DFT results

| formula | space group | theory | absolute value of eQV_zz/h at the chlorine nucleus [MHz] | highest pure quadrupole resonance frequency of chlorine [MHz] |
|---|---|---|---|---|
| Al1 Cl1 S4 Sb2 | No. 12 | r2SCAN+rVV10 | 14.2 | 8.06 |